Simulation summary

* wurtzite Zn₀.₆₇Mg₀.₃₃O in which Li replaces 8.33% of the cations and 4.17% of the O sites are left vacant for charge compensation, cell and ions relaxed to zero stress, single Zn₂₈Mg₁₆Li₄O₄₆ SQS cell: r²SCAN (remark: not checked against measurements) ε⊥(0) relative to c at fixed strain 7.08, ε33^S (static) 8.17
* wurtzite AlN containing 4.17 at.% lutetium relative to total cations, cell and ions relaxed to zero stress, single Al₄₆Lu₂N₄₈ SQS cell: GGA-PBEsol ε⊥(0) relative to c at fixed strain 8.48, ε33^S (static) 10.13
* wurtzite GaN containing 16.7 at.% gadolinium relative to total cations, (0001) film, biaxial strain ε = +3%, one quasi-random cation arrangement in a Ga₄₀Gd₈N₄₈ cell: r²SCAN (remark: not checked against measurements) ε⊥(0) relative to c at fixed strain 11.95, ε33^S (static) 13.76
* Be-Ti co-doped wurtzite AlN with 8.33% Be and 8.33% Ti on the cation sites, cell and ions relaxed to zero stress, single Al₄₀Be₄Ti₄N₄₈ SQS cell: r²SCAN ε⊥(0) relative to c at fixed strain 8.90, ε33^S (static) 11.53
* wurtzite AlN containing 16.7 at.% boron relative to total cations, (0001) film, biaxial strain ε = -2%, one quasi-random cation arrangement in an Al₄₀B₈N₄₈ cell: DFT-LDA (remark: not checked against measurements) ε⊥(0) relative to c at fixed strain 8.27, ε33^S (static) 10.13
* wurtzite-structure GaN with 12.5% cation-site occupancy by hafnium and 4.17% charge-compensating metal-site vacancies, cell and ions relaxed to zero stress, single Ga₄₀Hf₆N₄₈ SQS cell: DFT-LDA (remark: not checked against measurements) ε⊥(0) relative to c at fixed strain 10.32, ε33^S (static) 15.06
* wz-Al₀.₇₅Sc₀.₂₅N with O impurities on 6.25% of anion lattice sites, compensated by vacancies on 2.08% of cation lattice sites, (0001) film, biaxial strain ε = +3%, one quasi-random cation arrangement in an Al₃₅Sc₁₂N₄₅O₃ cell: r²SCAN (remark: not checked against measurements) ε⊥(0) relative to c at fixed strain 9.43, ε33^S (static) 13.04
* Zn-Hf co-doped wurtzite AlN with 8.33% Zn and 8.33% Hf on the cation sites, (0001) film, biaxial strain ε = -3%, one quasi-random cation arrangement in an Al₄₀Zn₄Hf₄N₄₈ cell: r²SCAN (remark: not checked against measurements) ε⊥(0) relative to c at fixed strain 8.23, ε33^S (static) 10.52
* wurtzite AlN containing 66.7 at.% gallium relative to total cations, cell and ions relaxed to zero stress, single Ga₃₂Al₁₆N₄₈ SQS cell: r²SCAN ε⊥(0) relative to c at fixed strain 8.95, ε33^S (static) 10.03
* Mg-Mo co-doped wurtzite AlN with 6.25% Mg and 2.08% Mo on the cation sites, cell and ions relaxed to zero stress, single Al₄₄Mg₃MoN₄₈ SQS cell: r²SCAN ε⊥(0) relative to c at fixed strain 8.27, ε33^S (static) 10.18
* wurtzite GaN with La on 4.17% of the cation sites, stress-free, one quasi-random Ga46La2N48 cell: r2SCAN+rVV10 (remark: not checked against measurements) ε⊥(0) relative to c at fixed strain 10.35, ε33^S (static) 11.45
* wurtzite Zn₀.₆₇Mg₀.₃₃O containing 8.33 at.% beryllium relative to total cations, cell and ions relaxed to zero stress, single Zn₂₈Mg₁₆Be₄O₄₈ SQS cell: GGA-PBEsol (remark: not checked against measurements) ε⊥(0) relative to c at fixed strain 8.11, ε33^S (static) 9.04
* wurtzite AlN containing 25 at.% yttrium relative to total cations, cell and ions relaxed to zero stress, single Al₃₆Y₁₂N₄₈ SQS cell: DFT-LDA ε⊥(0) relative to c at fixed strain 10.18, ε33^S (static) 13.04
* wurtzite AlN with Li on 12.5% of the cation sites and Si on 25% of the cation sites, stress-free, one quasi-random Al30Si12Li6N48 cell: r2SCAN+rVV10 ε⊥(0) relative to c at fixed strain 8.24, ε33^S (static) 9.58
* wurtzite Al₀.₆₇Sc₀.₃₃N containing 8.33 at.% gallium relative to total cations, (0001) film, biaxial strain ε = -1%, one quasi-random cation arrangement in an Al₂₈Sc₁₆Ga₄N₄₈ cell: GGA-PBEsol (remark: not checked against measurements) ε⊥(0) relative to c at fixed strain 10.04, ε33^S (static) 13.13
* Ca-Ta co-doped wurtzite AlN with 4.17% Ca and 2.08% Ta on the cation sites, cell and ions relaxed to zero stress, single Al₄₅Ca₂TaN₄₈ SQS cell: r2SCAN+rVV10 ε⊥(0) relative to c at fixed strain 8.16, ε33^S (static) 9.81
* wurtzite AlN doped with 16.7% Sc on the cation sites, with the dopants aligned in continuous columns along the c axis, Al₄₀Sc₈N₄₈ supercell, zero stress: r²SCAN ε⊥(0) relative to c at fixed strain 8.71, ε33^S (static) 11.03
* wurtzite-structure Zn₀.₆₇Mg₀.₃₃O with 2.08% cation-site occupancy by germanium and 2.08% charge-compensating metal-site vacancies, cell and ions relaxed to zero stress, single Zn₃₀Mg₁₆GeO₄₈ SQS cell: r2SCAN+rVV10 (remark: not checked against measurements) ε⊥(0) relative to c at fixed strain 7.42, ε33^S (static) 8.54
* wurtzite AlN containing 8.33 at.% yttrium relative to total cations, (0001) film, biaxial strain ε = -2%, one quasi-random cation arrangement in an Al₄₄Y₄N₄₈ cell: GGA-PBEsol (remark: not checked against measurements) ε⊥(0) relative to c at fixed strain 8.74, ε33^S (static) 10.42
* wurtzite Al₀.₇₅Sc₀.₂₅N containing 16.7 at.% lanthanum relative to total cations, (0001) film, biaxial strain ε = -3%, one quasi-random cation arrangement in an Al₂₈Sc₁₂La₈N₄₈ cell: r2SCAN+rVV10 (remark: not checked against measurements) ε⊥(0) relative to c at fixed strain 13.04, ε33^S (static) 15.19
* wurtzite Ga₀.₇₅Sc₀.₂₅N containing 2.08 at.% indium relative to total cations, cell and ions relaxed to zero stress, single Ga₃₅Sc₁₂InN₄₈ SQS cell: r²SCAN (remark: not checked against measurements) ε⊥(0) relative to c at fixed strain 10.51, ε33^S (static) 12.60
* wurtzite GaN with Lu on 33.3% of the cation sites, (0001) film at -2% biaxial strain, one quasi-random Ga32Lu16N48 cell: DFT-LDA (remark: not checked against measurements) ε⊥(0) relative to c at fixed strain 10.44, ε33^S (static) 12.15
* wurtzite GaN containing 6.25 at.% boron relative to total cations, cell and ions relaxed to zero stress, single Ga₄₅B₃N₄₈ SQS cell: GGA-PBEsol (remark: not checked against measurements) ε⊥(0) relative to c at fixed strain 10.22, ε33^S (static) 11.31
* wurtzite GaN containing 50 at.% lutetium relative to total cations, cell and ions relaxed to zero stress, single Ga₂₄Lu₂₄N₄₈ SQS cell: DFT-LDA (remark: not checked against measurements) ε⊥(0) relative to c at fixed strain 11.08, ε33^S (static) 14.82